Computed values

| crystal | space group | case | theory | result |
|---|---|---|---|---|
| ordered Mg0.5Cd0.5In2O4 | F-43m | -3% [110] uniaxial strain | HSE06@PBE | computed minimum direct band gap 2.956 eV |
| Sn3Ge3Si4 | Imm2 | -1.5% biaxial strain in the (001) plane | GGA-PBEsol | atomic volume 24.8 Å³/atom |